We ran DFT (PBEsol) on NiSn2 [I4/mcm] and found that its volume is 18.5 Å³ per atom.
When Li5InO4 [P2/m] is calculated with DFT (LDA), the mean electron effective mass is 0.52 electron masses.
We ran DFT (PBEsol) on In5As2Sb3 [Imm2] (-1.5% biaxial strain in the (001) plane) and found that its lowest optical phonon at the zone centre (negative if imaginary) is 32.28 cm⁻¹.
We ran DFT (r2SCAN) on Lu2CrO6 [I-42m] and found that its volume is 12.8 Å³ per atom.
When Sn2Pb2CGe3 [Pmm2] is calculated with MACE-MPA-0 (machine-learned potential) (remark: without LO-TO splitting), the highest zone-center phonon frequency is 362 cm⁻¹.
When MgBeZn2Se4 [P3m1] is calculated with DFT (r2SCAN), the formation energy is -0.97 eV per atom.
When Zr2SSe2Te [Cm] (-1.5% uniaxial deformation along [010], cell otherwise fixed) is calculated with HSE06+D3(BJ), the theoretical band gap is 0.00 eV.
When HgCd3S2Se2 [R3m] is calculated with WC, the density of states within about 0.2 eV of the Fermi level is 0.291 states/eV per atom.
We ran r²SCAN+rVV10 on As2S2Te [R3m] and found that its mean electron effective mass is 0.15 electron masses.
When LaPtPdAu [Pmmm] is calculated with DFT (PBEsol), the Poisson's ratio (Hill average) is 0.387, the longitudinal speed of sound in a polycrystal is 3.594 km/s, the transverse speed of sound in a polycrystal is 1.542 km/s and the elastic Debye temperature is 195.0 K.
When Fe2AsPTe2 [P-1] is calculated with r²SCAN+rVV10, the volume is 17.1 Å³ per atom.
We ran r²SCAN+D3(BJ) on Ca3Sb2S4Te2 [R-3m] and found that its volume is 26.1 Å³ per atom.
When Pb2MgS2Se [P-3m1] is calculated with GLLB-SC, the hole mass (harmonic mean over directions) is 0.287 m_e.
We ran DFT (r2SCAN) on MgLaNO [Pmc21] and found that its lowest optical phonon at the zone centre (negative if imaginary) is 88.61 cm⁻¹.
We ran hybrid DFT (HSE06) on Ba2MgPd [R3m] and found that its theoretical band gap is 0.00 eV.
When 6H-SiC [P63mc] (under biaxial strain of +2.4% in the (0001) plane) is calculated with PET-OMat-S (machine-learned potential), the energy relative to the unstrained cell is 20.28 meV/atom and the mean in-plane stress, positive in tension is 12.24 GPa.
We ran DFT (r2SCAN) on Zr4Sc2C3 [C2/m] and found that its density of states within about 0.4 eV of the Fermi level is 0.583 states/eV per atom, its highest zone-centre vibration of the computed cell is 568.5 cm⁻¹ and its energy of mixing from Sc2C and Zr2C in the R-3m structure is 0.573 meV/atom.
We ran WC on CaZn2GaAl [F222] and found that its density of states within about 0.4 eV of the Fermi level is 0.341 states/eV per atom.
We ran DFT (PBEsol) on GaAlNSb [Cc] (remark: doubtful) and found that its static dielectric constant is 22.1.
When TiAl2 [Cmmm] (-3% biaxial strain in the (100) plane, other dimensions held) is calculated with MS-B86bl, the theoretical band gap is 0.00 eV.
When CaAg4P2 [R-3m] is calculated with rMS-RPBEl, the density of states within about 0.2 eV of the Fermi level is 0.103 states/eV per atom.
We ran SevenNet-l3i5+D3(BJ) (machine-learned potential) on Mg2CdHgTe4 [P3m1] (remark: without LO-TO splitting) and found that its highest zone-center phonon frequency is 243 cm⁻¹.
We ran PET-OMat-S (machine-learned potential) on Ga4PAs2Sb [I-42m] and found that its shear modulus (Hill average) is 38.43 GPa, its Young's modulus (Hill average) is 94.47 GPa, its elastic constant C11 is 94.96 GPa, its elastic constant C12 is 39.04 GPa, its elastic constant C13 is 40.68 GPa and its elastic constant C33 is 92.69 GPa.
We ran WC on Al4NP3 [Amm2] (remark: doubtful: it includes the strain energy of another functional's geometry) and found that its formation energy is -0.61 eV per atom.